gas-to-solid reaction forming one Ni(s) from NiCl2(g) and 1/2 N2H4(g), with 1/2 N2(g) and 2 HCl(g) as by-products by CCSD(T) with measured sublimation enthalpies => heat of reaction at 298 K (ΔH) -1.68 eV
deposition of solid W by W(C6H6)2(g) + 6 H2O(g) → W(s) + C6H6(g) + 6 CO(g) + 9 H2(g) by ωB97M(2) with measured sublimation enthalpies (remark: the same calculation in ωB97M-V missed its lab check) => heat of reaction at 298 K (ΔH) 5.62 eV
reaction Al(CH3CH(CH2)CH3)3(g) + Ru(EtCp)2(g) → RuAl(s) + 7/4 EtCpH(g) + 3 CH3C(CH2)CH3(g) + 7/8 C2H4(g), EtCpH: 1-ethylcyclopentadiene by CCSD(T) with measured sublimation enthalpies and rev-vdW-DF2's formation energy of the solid => heat of reaction at 298 K (ΔH) 1.50 eV
reaction Pt(CH3)2(cod)(g) + 10 N2H4(g) → Pt(s) + 10 HCN(g) + 9 H2(g) + 10 NH3(g), cod: 1,5-cyclooctadiene by ωB97M(2) with measured sublimation enthalpies (remark: the same calculation in ωB97M-V missed its lab check) => heat of reaction at 298 K (ΔH) -1.82 eV